Calculated properties

formula  symmetry  system  theory  remark  result
Co2Al3  P-3m1  +2% biaxial strain in the (11-20) plane  HSEsol  -  calculated electronic band gap 0.0 eV
yttrium scandium sulfide (YSc2S3)  P-3m1, No. 164  uniaxially strained by -3% along [11-20]  r2SCAN  -  calculated electronic band gap 0.0 eV
W6Ni7  R-3m  +1.5% biaxial strain in the (0001) plane  MEAM (force field)  -  strain energy Es 143.1 meV per atom; average in-plane stress (σxx + σyy)/2 (tensile > 0) 12.81 GPa
LaTeSe2O  P4/nmm, No. 129  ε_biax = +1.5% in the (001) plane  r2SCAN  doubtful  strain energy Es 5.401 meV per atom